Calculated properties

interstitial H in amorphous InGaZnO4 (cooling rate of 3 × 10¹² K/s), sample-averaged, EF = CBM, ½H2 reference
functional: HISS
remark: a learned potential made the glass; not checked against measurements
ΔEf of the most stable configuration among the sites, q = +1: -0.66 eV
formation energy at the energetically preferred site for net charge -1, taking only the hydride form for the -1 state: 0.38 eV

V_O in amorphous In-Ga-Zn-O (In:Ga:Zn = 1:2:1 at. ratio), realization no. 3 of the 171-atom cell, electron chemical potential at the CBM, atomic reference ½O2
functional: HISS
remark: a learned potential made the glass; not checked against measurements
ΔEf of the most stable configuration among the sites, q = 0: 2.99 eV

H_i defect in amorphous In-Zn oxide, cation ratio In:Zn = 5:1, realization no. 1 of the 174-atom cell, electron chemical potential at the CBM, atomic reference ½H2
functional: DD-PBE0
remark: a learned potential made the glass; not checked against measurements; includes a lasting rearrangement of the glass
ΔEf of OH adjacent to two trapped electrons at its lowest-energy site (q = -1): -0.16 eV

oxygen vacancy in amorphous gallium–zinc oxide (Ga:Zn atomic ratio 1:1), realization no. 1 of the 162-atom cell, electron chemical potential at the CBM, atomic reference ½O2
functional: HISS
remark: a learned potential made the glass; not checked against measurements
ΔEf of the most stable configuration among the sites, q = +2: 3.72 eV
ΔEf of the most stable configuration among the sites, q = 0: 3.28 eV

V_O in amorphous In-Ga-Zn-O (In:Ga:Zn = 5:1:3 at. ratio), realization no. 4 of the 168-atom cell, electron chemical potential at the CBM, atomic reference ½O2
functional: HISS
remark: a learned potential made the glass; not checked against measurements; corrected for the glass's own relaxation
ΔEf of the most stable configuration among the sites, q = +2: 2.62 eV

H_i defect in amorphous Ga-Zn oxide, cation ratio Ga:Zn = 1:5, realization no. 2 of the 150-atom cell, electron chemical potential at the CBM, atomic reference ½H2
functional: r²SCAN
remark: a learned potential made the glass; not checked against measurements
ΔEf of the most stable configuration among the sites, q = +1: -1.08 eV
formation energy at the energetically preferred site for net charge -1, taking only the hydride form for the -1 state: 0.06 eV

interstitial H in amorphous In-Ga-Zn oxide (In:Ga:Zn = 1:3:6), 154-atom sample no. 5, Fermi level at the conduction band minimum, against ½H2
functional: DD-PBE0
remark: a learned potential made the glass; not checked against measurements; includes a lasting rearrangement of the glass
ΔEf of OH adjacent to two trapped electrons at its lowest-energy site (q = -1): -0.08 eV

H_i in a-In-Ga-Zn-O (In:Ga:Zn = 2:1:2), realization no. 4 of the 161-atom cell, electron chemical potential at the CBM, atomic reference ½H2
functional: HSE06 (relaxed in HSE06)
remark: a learned potential made the glass; not checked against measurements; corrected for the glass's own relaxation
ΔEf of the most stable configuration among the sites, q = +1: -1.41 eV